DFT results

tetragonal Mn2CoAl [P4mm] by LDA -> calculated band gap 0.00 eV
tetragonal RaAuSeF [P4/nmm], -0.5% biaxial strain in the (110) plane by B1WC -> calculated band gap 1.11 eV
nitratine (NaNO3) [R-3c] by GGA-PBEsol -> calculated band gap 3.07 eV
orthorhombic Hg2MgSe2Te [Immm] by HSE06 -> calculated band gap 0.00 eV
Sr2Pb2Ge2Sb3As [Cm] by LAK -> calculated band gap 0.44 eV
orthorhombic Hf2V2CN3 [Pmm2] by HSE06 -> calculated band gap 0.00 eV
orthorhombic MgCdInBi [Pmmm] by vdW-DF-C09 -> calculated band gap 0.00 eV
3R-WS2 [R3m], at 1.5 GPa by r2SCAN+D3(BJ) -> calculated band gap 1.04 eV; vs experimental value: WS2 (3R, R3m) at ambient pressure: optical gap 2.07 eV